Computed values

With ωB97M-V/SMD//B3LYP-D4, we obtain for the fourth transition state in the aqueous cleavage of the Si-N bond of Si(NH2)F2-NH2 (a cluster model of silicon nitride) by HF2⁻ (3 further explicit waters, etchant at 1 mol/L, associative path; at this point: Si-N breaks) a bond order (Wiberg) of the Si–N linkage to the departing fragment of 0.08, an IAO-derived charge of the silicon center of 1.98 e and an IAO charge on the leaving N of -0.85 e. With detailed balance with unit sticking on r²SCAN+rVV10//rev-vdW-DF2, we obtain for CH3CH2I adsorbed on Ru(0001) (remark: the same calculation in rev-vdW-DF2 missed its lab check on binding energies) a common logarithm of the desorption rate coefficient k$_{des}$ in s⁻¹ at 200 °C of -0.8, a common logarithm of the desorption rate coefficient k$_{des}$ in s⁻¹ at 300 °C of 2.1 and a common logarithm of the desorption rate coefficient k$_{des}$ in s⁻¹ at 400 °C of 4.1. Calculations on the intermediate in the aqueous cleavage of the Ge-O bond of GeH2(GeH3)-OH (a cluster model of germanium) by H2O2 (keeping its O-O bond) (3 further explicit waters, etchant at 1 mol/L, associative path; at this point: adduct) with ωB97M-V/SMD//B3LYP-D4 yield a bond order (Wiberg) of the Ge–O linkage to the departing fragment of 0.48, an IAO-derived charge of the germanium center of 0.68 e and an IAO charge on the leaving O of -0.90 e. With LC-ωPBE-D3(BJ)/SMD//B3LYP-D4, we obtain for the acidic hydrolysis of Si(OH)F$_{2}$-OH at the Si-O bond by H$_{3}$O⁺ in aqueous solution (associative pathway, 3 additional explicit waters, etchant concentration 1 mol/L) (remark: this method missed its lab check; probably too high, as the hydronium must stay beside the bond) a G(product complex) − G(separated reactants) at 25 °C of 32.3 kJ mol⁻¹. Calculations on the vapor-phase elimination of atomic F from AlH$_{2}$F to give AlH$_{2}$ with B2GP-PLYP-D3(BJ)//ωB97X-D3(BJ) (remark: not checked against measurements) yield a dissociation energy at 0 K of 6.77 eV. With PBE0-D3(BJ)//ωB97X-D3(BJ), we obtain for the gas-phase electron-impact dissociative ionization e + RhBr(CO) → RhBr⁺ + CO + 2e (remark: not checked against measurements) a thermodynamic threshold (T = 0 K) of 10.65 eV. Calculations on AlMg$_{3}$Pt$_{2}$ in Fd-3m, cubic (relaxed using the r2SCAN functional) with PBEsol + Boltzmann transport with a constant mean free path (remark: the same calculation in r2SCAN missed its lab check) yield a 295 K Hall concentration (unsigned, from the mean Hall coefficient) of 8.23 ×10²² cm⁻³ and a carrier Hall mobility normalised to a mean free path of 1 nm at 295 K of 0.421 cm²/(V s). Calculations on the MoSi$_{2}$(110) surface step SiF$_{3}$I(a) → SiF$_{3}$(a) + I(a) (tetragonal phase, Mo/Si-terminated) with harmonic transition-state theory on r²SCAN+rVV10//rev-vdW-DF2 (remark: the same calculation in rev-vdW-DF2 missed its lab check on barriers; DFT didn't follow the whole path) yield a 200 °C forward rate constant, log10(k/s⁻¹) of 10.7, a 300 °C forward rate constant, log10(k/s⁻¹) of 11.0, a 400 °C forward rate constant, log10(k/s⁻¹) of 11.2, a log10 of the reverse rate coefficient in s⁻¹ per surface site at 300 °C, for unit coverages of the reacting species of -1.3 and a log10 of the reaction probability per gas-surface collision at 300 °C of 0.0. Calculations on the gas-phase reaction Ti(NMe2)4 + HF → TiF(NMe2)3 + HNMe2 with transition-state theory on CCSD(T)//PBE0-D3(BJ) (remark: not checked against measurements; the reactants first form a complex; the barrier from the reactants' complex may be much higher) yield a log10 of the reaction frequency per molecule (s⁻¹) in 100 Pa of co-reactant at 200 °C of 6.2, a log10 of the reaction frequency per molecule (s⁻¹) in 100 Pa of co-reactant at 300 °C of 5.6 and a log10 of the reaction frequency per molecule (s⁻¹) in 100 Pa of co-reactant at 400 °C of 5.1. Calculations on a substrate-free ultrathin film of anatase-type TiO$_{2}$ (parent space group I41/amd, (100) orientation, 9 cation layers) (clean surface) with PBEsol on r²SCAN+rVV10 geometries (remark: not checked against measurements; these methods wrongly put other TiO2 phases below rutile) yield an energy above the bulk P42/mnm rutile phase of 114.9 meV per cation and an E$_{bulk}$(parent crystal) − E$_{bulk}$(rutile, P42/mnm) of -63.4 meV per cation. With r²SCAN, we obtain for layered hexagonal (held flat) GaN with Ca on 16.7% of the cation sites and Zr on 16.7% of the cation sites (stress-free, one quasi-random Ga32Ca8Zr8N48 cell) (remark: not checked against measurements) a total energy difference with respect to the wurtzite phase of 246.0 meV per formula unit. Calculations on an isolated pair of neutral Ne and W atoms (lowest electronic state found, positive if the W end is positive) with scalar-relativistic r²SCAN yield a dipole moment at R = 1.2 Å of -2.19 D, a dipole moment at R = 1.3 Å of -3.16 D, a dipole moment at R = 1.4 Å of -2.66 D, a dipole moment at R = 1.5 Å of -2.36 D, a dipole moment at R = 1.6 Å of -2.20 D and a dipole moment at R = 1.8 Å of -2.14 D.